DFT results

We ran RPBE//rev-vdW-DF2 on the reaction Si(CH3)3(OC(CF3)(CHC(CF3)(O)))* → hfac* + Si(CH3)3* on Ru(0001) (hfac: hexafluoroacetylacetonate) (remark: the reactant is unbound in this method, so this means little) and found that its energy barrier for the surface reaction from the adsorbed initial state is 1.38 eV.
When As incorporated on the Zr sublattice in t-ZrO2 is calculated with DD-RSH-CAM (remark: this method missed its lab check), the (+1/-1) transition level above the valence band is 4.06 eV and the (+1/-1) transition level below the conduction band is 2.61 eV.
We ran r2SCAN meta-GGA on C at the asymmetric 33.6° grain boundary (-2 -13 5)/(-3 -3 2) (Σ33) in bcc Mo (lowest-energy configuration found, 1.43 solute atoms/nm²) and found that its nearest-neighbour C–Mo spacing (minimum) is 2.19 Å, its average net Bader charge per C solute atom is -1.50 e and its mean volume of the Voronoi polyhedra centred on solute carbon atoms is 10.6 Å³.
We ran RPBE + dilute-defect thermodynamics with r²SCAN vibrations on interstitial Al in Al2La (No. 227) (in an interstitial hole (non-split), lowest formation energy among the sites found) (remark: not checked against measurements) and found that its log10 of the equilibrium defect concentration per lattice site at 400 °C in the stoichiometric crystal is -19.7, its log10 of the equilibrium defect concentration per lattice site at 400 °C with 0.2 at.% excess Al is -17.0 and its log10 of the equilibrium defect concentration per lattice site at 400 °C with 0.2 at.% excess La is -22.9.
When an In atom (bonded to 5 O; 3.86 Å from the defect) at an O vacancy holding two H (charge +2; as one H on metal and a hydroxyl; the missing O was bonded to 4 Ga; nearest metals Ga at 1.8 Å, Ga at 2.0 Å, Ga at 2.2 Å, Ga at 2.2 Å and Ga at 3.3 Å) in amorphous In-Ga oxide (In:Ga = 1:2) is calculated with r2SCAN meta-GGA (remark: not checked against measurements; a learned potential made the glass; without the cell's charged background, about 0.2 eV higher per unit of positive charge; with the core hole its sign may differ), the initial-state indium 1s core-electron binding energy minus its mean value in the film without defects is -0.10 eV and the In 1s binding energy shift without final-state effects, relative to the same atom in the absence of the defect is -0.06 eV.
We ran r2SCAN meta-GGA on O on Si's site at the coherent twin boundary on (111) in SiC (F-43m) (a rotation twin, charge 0) and found that its local magnetic moment on O in the site adjacent to the fault plane is 0.00 Bohr magnetons and its magnetic moment of the oxygen atom at a site remote from the fault plane is 0.00 Bohr magnetons.
We ran DD-r²SCAN on La on Hf's site in HfSiO4 (I41/amd) (in its lowest form at each charge) (remark: the supercell may bias an open shell's anisotropy; not checked against measurements) and found that its minimum principal component of the elastic dipole tensor, charge state +1, Fermi level at the valence band maximum (positive for expansion) is 27.0 eV, its middle of the three eigenvalues of the elastic dipole P, charge state q = +1, Fermi level pinned at the VBM, P > 0 for expansion is 27.8 eV and its most positive principal value of the elastic dipole tensor for charge state +1, Fermi level pinned at the VBM (positive for an expansive defect) is 39.3 eV.
We ran r²SCAN+rVV10 + SOC on N_int inside the layer in free-standing WSi2N4 monolayer (remark: the same atoms are lower as another defect; such values missed their lab check) and found that its (+1/0) donor level above the valence band is -0.12 eV, its donor ionization energy (+1/0) is 2.35 eV, its (+1/0) charge transition level relative to the vacuum level is -5.34 eV, its acceptor ionization energy (0/-1) is 0.83 eV, its (0/-1) acceptor level below the conduction band is 1.39 eV and its (0/-1) charge transition level relative to the vacuum level is -4.38 eV.
When the reaction Si2* → 2 Si* on Ni-terminated δ-Ni2Si(100) (axes b < a < c) is calculated with harmonic transition-state theory on rev-vdW-DF2 (remark: this method missed its lab check on barriers; the surface itself rearranges; the saddle has no imaginary mode on a rigid slab), the log10 kb (s⁻¹ per site, unit coverages) at 300 °C is 10.6.
We ran PBE0-D3(BJ) on r²SCAN+rVV10 geometries on the reaction Ti-O + H2O → Ti-OH + H-O of one molecule with one Ti-O bond in vitreous TiO2 (one bond chosen as representative, 1.92 Å long, coordination 6 O at the attacked Ti and 3 Ti at the leaving O, angles to the bond at that O 97° and 155°) (remark: a learned potential made the glass) and found that its calculated Eg (Γ point, unreacted cell without the molecule) is 4.96 eV and its calculated Γ-point band gap of the supercell in the pre-reaction complex is 4.87 eV.
When pseudomorphic Pt on TiN(111), with a full layer of O in the places of the next N is calculated with r²SCAN+rVV10, the pseudomorphic strain of the layer relative to its own face-centred cubic (111) plane (positive when stretched) is 7.6 %.
When gaseous ReBr3 (name: rhenium tribromide) is calculated with ωB97M-V//ωB97X-D3(BJ), the quintet-to-triplet electronic energy change is 0.35 eV.